First-principles data

Formula  Space group  System  Method  Remark  Result
anatase TiO2  #141  iron replacing titanium (FeTi), net spin 4 μB at charge 0 and 5 μB at charge -1  HSE06 hybrid DFT  -  E(0/-1) - E_VBM 1.11 eV; E_CBM - E(0/-1) 2.57 eV
a regular Si-Si bond with added 2 Cl near the interface of nitrided SiO2 on Si(001)  -  1.2 Å into the Si from interface 1  TASK  one site in one model; the passivant doesn't stay bonded at the defect; the defect moves or rebonds away from this site; the same calculation in HSE06 missed its lab check  0/-2 CTL with respect to the VBM of Si 0.75 eV
gaseous Hg(SiMe3)2  -  from the crystal with space group Ccce, 4 formula units per primitive cell  rev-vdW-DF2  -  electric dipole moment 0.00 D; lowest harmonic vibrational frequency 5 cm^-1; average Hg-Si bond distance 2.533 Å
amorphous indium gallium oxide with an atomic In:Ga ratio of 1:5  -  O atom (neighbours Ga at 1.83 Å (which has 5 O), Ga at 2.00 Å (5 O), In at 2.08 Å (6 O); 2.41 Å from the defect) at interstitial H (charge -1; as H on metal; nearest metals Ga at 1.5 Å, Ga at 2.7 Å, Ga at 2.8 Å, Ga at 2.9 Å and Ga at 3.1 Å)  r2SCAN meta-GGA  such values missed their lab check; a learned potential made the glass; usually not the lowest form at this charge  C_Q (e²qQ/h) of ¹⁷O 6.24 MHz; ηQ 0.24
2H-WS2 (P63/mmc) with Mo on 4.17% of the W sites (7.7×10²⁰ cm⁻³)  -  bulk layered crystal, periodic array of neutral dopants, at the undoped r2SCAN+rVV10 lattice, no spin-orbit coupling  HSE06 on r²SCAN+rVV10 geometries  this method missed its lab check  calculated change in the gap between the host-like VBM and CBM on doping -0.004 eV
wurtzite GaN  -  boron-magnesium pair (BGa–MgGa), charge 0, spin 1/2, about C1 symmetry, nucleus: Mg with 4 N at 2.03 to 2.13 Å, part of the defect, 3.81 Å from the atom with the most spin  HSE06 hybrid DFT  the isotropic part lacks core polarization  ²⁵Mg Fermi contact term a_iso 0.00 MHz; ²⁵Mg axial hyperfine parameter b (A∥ = a + 2b) -0.08 MHz
ethanethiol/Ag(111) adsorption system with a bare substrate surface  -  coverage 0.87 per nm², intact  r²SCAN+rVV10  this method missed its lab check  ΔE_ads (negative means binding) -0.72 eV
amorphous gallium zinc oxide with an atomic Ga:Zn ratio of 5:1  -  Ga atom (bonded to 4 O at 1.80 to 1.87 Å), defect-free, quenched sample 6  r2SCAN meta-GGA  such values missed their lab check; a learned potential made the glass  ⁷¹Ga quadrupolar coupling constant C_Q -15.7 MHz; ηQ 0.84
ordered Hf0.5Zr0.5O2  #7  aluminum-tungsten pair (AlZr–WHf), polar orthorhombic phase, Hf and Zr in alternate (001) planes, charge -2, spin 3/2, about C1 symmetry, nucleus: Zr with 7 O at 2.02 to 2.41 Å, 3.06 Å from the atom with the most spin  HSE06 hybrid DFT  not checked against measurements  ⁹¹Zr nuclear quadrupole coupling constant (NQCC) 28.3 MHz; quadrupolar asymmetry parameter ηQ 0.20
amorphous indium gallium oxide with an atomic In:Ga ratio of 1:2  -  O atom (bonded to 1 In and 2 Ga; 3.94 Å from the defect) at an O vacancy (charge +2; the missing O was bonded to 2 In and 2 Ga; nearest metals Ga at 2.3 Å, In at 2.4 Å, Ga at 2.4 Å, In at 2.4 Å and Ga at 3.3 Å)  LAK on r²SCAN geometries  such values missed their lab check; a learned potential made the glass  C_Q (e²qQ/h) of ¹⁷O 5.95 MHz
Y-doped polar orthorhombic HfO2 (Pca2₁) with Y on 12.5% of cation sites and charge-compensating vacancies on 3.12% of O sites  -  clamped to the polar phase's (111) plane at -2% biaxial strain, in its own lowest orientation, one quasi-random Hf28Y4O62 cell  r²SCAN+rVV10  -  ECN of Y 6.8; mean Y bond length 2.276 Å; ECN of Hf 6.6; mean Hf bond length 2.116 Å; ECN of O 3.4; mean O bond length 2.128 Å
amorphous In-Ga-Zn oxide (In:Ga:Zn = 10:1:1)  -  O atom (bonded to 2 In and 1 Ga; 2.99 Å from the defect) at an O vacancy holding one H (charge +1; as H on metal; the missing O was bonded to 2 Ga and 1 Zn; nearest metals Ga at 1.8 Å, Zn at 1.9 Å, Ga at 2.8 Å, Ga at 3.2 Å and In at 3.5 Å)  HSE06 on r²SCAN geometries  such values missed their lab check; a learned potential made the glass  C_Q (e²qQ/h) of ¹⁷O 4.41 MHz
diamond cubic Si  -  arsenic-sulfur pair (AsSi–SSi), charge 0, spin 1/2, about Cs symmetry, nucleus: Si with 4 Si at 2.35 to 2.36 Å, 3.84 Å from the atom with the most spin, mean of 2 alike  PBEsol on HSE06 geometries  the cell is far too small for this state; the isotropic part lacks core polarization  isotropic hyperfine constant a(²⁹Si) -16.7 MHz; A_dip(²⁹Si) (A∥ = A_iso + 2A_dip) -0.51 MHz
Al  #225  random substitution of aluminum by magnesium, 5.8 per 100 lattice sites  DFT (PBEsol)  -  density of states at the Fermi level 0.40 states/(eV atom)
a-InGaZnO (In:Ga:Zn = 3:1:1)  -  O atom (bonded to 2 In and 2 Zn; 2.51 Å from the defect) at an O vacancy with one H 2.9 Å away (charge -1; as H on metal; the missing O was bonded to 2 In, 1 Ga and 1 Zn; the metals nearest to the vacant site are In at 1.4 Å, Ga at 1.7 Å, In at 2.5 Å, Zn at 2.5 Å and In at 3.6 Å)  HSE06 on r²SCAN geometries  such values missed their lab check; a learned potential made the glass; metals trap two of the electrons, and in HSE06 such forms are almost never as stable as charge +1  C_Q (e²qQ/h) of ¹⁷O 2.16 MHz
NH-decorated O vacancy near the interface of monoclinic HfO2(001) on an amorphous SiO2 layer  -  0.7 Å into the monoclinic HfO2 from interface 1  HSE06 hybrid DFT  one site in one model; this method missed its lab check  isotropic hyperfine coupling constant A_iso of the 29Si nucleus with the most spin density, charge state -1 -1197.0 MHz
a-SiO2 (4.1 OH/nm²)  -  band of the O-H stretch of OH bonded to Hf (one mode per cell) at the reacting site after the step (O)2HfCl2* + H2O → (O)2HfCl(OH)* + HCl (earlier: HfCl4 binds at O-H and loses Cl as HCl, then the grafted group loses Cl as HCl to another O-H), 1.5 nm² cell  DFT (PBEsol)  one small patch, and a learned potential made the glass; the product may have lower forms  d_avg of the bonds involved in the stretching mode 0.967 Å
an N dangling bond (backed by two Si) with S in place of the N near the interface of Si3N4 on the polar faces of GaN  -  2.5 Å into the amorphous Si3N4 from interface 2, the N face, (000-1), of GaN against Si3N4  HISS  one site in one model; shallow levels aren't counted  thermodynamically stable charge state for EF at the GaN valence band maximum 2 e; most stable defect charge when the Fermi energy is at the bottom of the GaN conduction band 0.00 e
a Si dangling bond (backed by three Si) near the interface of HfSiO4 on Si(001)  -  0.5 Å into the Si from interface 2, the lower (001) face of Si against HfSiO4, total charge 0, reaction: Si• + H2 → Si-H + H  RPBE  one path at one site in one model; an end point may not be fully relaxed; the same calculation in HSE06 missed its lab check  reaction energy for infinitely separated reactants and products 1.28 eV
Ge(100)-(2×1), with one H on each dimer atom  -  etch step (*Ge)2(*GeH)GeF + HF(g) + NH3(g) → (*Ge)2GeF2 + *GeH2 + NH3(g) (HF breaking the Ge-Ge dimer bond, with NH3 as the proton's relay), 1.28 nm² cell  transition-state theory on RPBE//r²SCAN+rVV10  r2SCAN+rVV10 missed its lab check on barriers  log10(k/s⁻¹) for barrier crossing from the adsorbed state at 25 °C -2.1; log10(k/s⁻¹) for barrier crossing from the adsorbed state at 250 °C 4.4
In on free-standing pristine 1L h-BN under +2% biaxial strain (tensile)  -  where it lands  r²SCAN+rVV10  -  Bader charge of In 0.07 e; μ_In (Hirshfeld) 0.79 Bohr magnetons; net magnetic moment (spin) 1 Bohr magnetons; minimum In–N distance 2.96 Å; minimum In–B distance 3.24 Å
V_O–H complex near the a-HfO2/a-InGaZn4O7 interface  -  1.8 Å into the amorphous HfO2 from interface 1  HSE06 hybrid DFT  one site in one model; one charge is only metastable; the passivant doesn't stay bonded at the defect; the defect moves or rebonds away from this site; includes a wider rearrangement of the stack; this method missed its lab check  E(+3/+2) − EV, with EV of amorphous InGaZn4O7 5.61 eV
Ti_i in amorphous Al2O3  -  mean over cells' lowest sites  DD-PBE0 on r²SCAN geometries  not checked against measurements; a learned potential made the glass; charge or spin leaves the guest in some cells; an electronic state is unsure  E(+2/+1) - E_VBM 5.58 eV; E(+1/0) - E_VBM 5.76 eV
alpha-Al2O3  #167  magnesium-yttrium pair (MgAl–YAl), charge +1, spin 1, about C1 symmetry, nucleus: Mg with 5 O at 1.88 to 2.41 Å, part of the defect, 2.51 Å from the atom with the most spin  DD-PBE0 on HSE06 geometries  -  ²⁵Mg NQCC 16.2 MHz; net spin within the atom's Voronoi cell -0.002 electrons
P on Si's site with added H near the interface of nitrided SiO2 on the polar faces of 4H-SiC  -  5.8 Å into the 4H-SiC from interface 1, the Si face, (0001), of 4H-SiC against nitrided SiO2  HSE06 hybrid DFT  one site in one model; the passivant doesn't stay bonded at the defect; this method missed its lab check  thermodynamic transition level ε(+2/0) relative to the 4H-SiC valence band maximum 1.36 eV
amorphous InGaZnO4 of low density (5.24 g/cm³)  -  H atom (neighbours Zn at 1.71 Å (which has 3 O), Zn at 1.73 Å (4 O); nearest O at 2.89 and 2.97 Å) at an O vacancy holding one H (charge 0; as H on metal; the missing O was bonded to 2 In and 2 Zn; nearest metals Zn at 1.8 Å, Zn at 2.0 Å, Ga at 3.3 Å, In at 3.3 Å and In at 3.4 Å)  LAK on r²SCAN geometries  a learned potential made the glass; it may ionize in a larger cell; this form is never the stable one in HSE06  l = 0 component of the spin population in the atom's PAW augmentation sphere 0.004 electrons
gaseous CuCl(NH2)  -  name: amidochlorocopper  binary-encounter-Bethe (BEB) theory on Hartree-Fock orbitals with an ωB97M-V threshold  not checked against measurements; its ionization threshold is unsure  total electron-impact ionization cross section at 10 eV 0.0357 Å²
rock-salt PbSe  #225  arsenic interstitial (As_i)  r²SCAN+rVV10  -  QTAIM charge of the As atom with the defect in the +3 charge state 0.45 e; QTAIM charge of the As atom with the defect in the +1 charge state 0.10 e; QTAIM charge of the As atom with the defect in the -1 charge state -0.35 e
Br-modified Mo(110) (1.2 Br nm⁻² added to the bare surface)  -  recoil ejection of MoBr from the surface, kick along the outward normal to the group MoBr as a whole with ligands that it shared with its neighbours, which has 10 Mo-Mo and 2 Br-Mo bonds to the surface and whose Mo lies 2.09 Å below the highest atom, 0.84 nm² cell at 0 K  r²SCAN molecular dynamics  not checked against measurements  outward translational energy of desorbed MoBr (estimated, 9.467 eV recoil) 0.04 eV; outward translational energy of desorbed MoBr (estimated, 9.988 eV recoil) 0.53 eV; outward translational energy of desorbed MoBr (estimated, 11.92 eV recoil) 2.60 eV
H_fcc/Ru(0001) at θ_H = 1  -  surface Ru atom (bonded to 2 H and 9 Ru, and to Si of the adsorbate; 0.1 Å above the adsorbate-free surface's top heavy atom; one of 2 alike) beside intact adsorbed SiCl2, coverage 0.99 per nm²  PBEsol ΔSCF on r²SCAN+rVV10 geometries  its lab check passed, but had no case like this; a bond of the surface opens  Ru 3d5/2 binding energy (referenced to the Fermi level, calibrated to one measured line) 279.76 eV; EB(Ru 3d5/2) − EB(substrate Ru 3d5/2) -0.23 eV
HF* → F* + H* on Al-terminated Ni2Al3(10-11)  -  -  optB88-vdW//rev-vdW-DF2  not checked against measurements  reaction energy relative to isolated adsorbed species, without coadsorbate interactions -2.31 eV
C  #227  substitutional platinum (PtC), charge -2, spin 1, about C3v symmetry, nucleus: C with 4 C at 1.54 to 1.57 Å, 2.91 Å from the atom with the most spin, mean of 6 alike  HSE06 hybrid DFT  the ground state is unsure  ¹³C isotropic hyperfine parameter a_iso 8.77 MHz; b(¹³C) (where A∥ = a + 2b) 0.58 MHz; net spin within the atom's Voronoi cell 0.014 electrons; local s-channel spin population (PAW-sphere projection) 0.002 electrons; p-orbital spin population in the atom's PAW sphere 0.005 electrons